Task: estimate the r2SCAN+rVV10 result for C5H4OS3 (P21/c).
Answer: mean Bader charge (C) 0.06 e, mean Bader charge (H) 0.06 e, mean Bader charge (O) -1.20 e and mean Bader charge (S) 0.22 e

Task: estimate the r2SCAN+rVV10 shifted to the HSE06 gap result for Mg2BeBr6 (C2/c).
Answer: onset of direct absorption at 1 per μm 5.62 eV, computed onset above band gap 0.10 eV, onset of direct absorption at 10 per μm 6.45 eV, direct absorption at 589 nm 0.00 per μm and efficiency of an ideal solar cell 0.5 μm thick by direct absorption 0.0 %

Q: What does DFT-HSE06 give for Li<sub>3</sub>Pb<sub>2</sub>PaSe<sub>6</sub> (C2/m, no. 12)?
A: The computed band gap is 2.0 eV.

Q: What does r2SCAN+rVV10 give for SrAcGaS<sub>4</sub> (P2<sub>1</sub>/m, no. 11)?
A: The energy of formation is -1.9 eV/atom.

Q: What does DFT-HSE06 give for thallium hexafluoroantimonate (R-3m, no. 166)?
A: The computed band gap is 5.6 eV.

Task: estimate the DFT-r2SCAN result for YNiGa<sub>2</sub> (Cmcm, no. 63).
Answer: shear modulus 55.6 GPa, Young's modulus 141 GPa, Poisson ratio 0.27, density 6.95 g/cm³, hydrostatic bulk modulus 96.6 GPa and universal anisotropy index 0.74

Q: What does r2SCAN+rVV10 give for La<sub>2</sub>SbTe (P4/mmm, no. 123)?
A: The states at the Fermi level is 0.41 per eV per atom.

Task: estimate the r2SCAN+U result for Pb2Ni(PO4)2 (P21/c).
Answer: elastic constant (C11) 113 GPa, elastic constant (C12) 46.9 GPa, elastic constant (C13) 41.7 GPa, elastic constant (C22) 130 GPa, elastic constant (C23) 54.3 GPa and elastic constant (C33) 111 GPa